Simulation summary

compound	theory	interface separation energy [J/m2]	minimum distance across the interface d_min [Å]	interface dipole barrier [eV]
RbBr(100) [Fm-3m]/Zn3Mo2O9(10-2) [P2_1/m] interface, coincidence cell 2	r2SCAN+rVV10	0.352	2.45	-1.18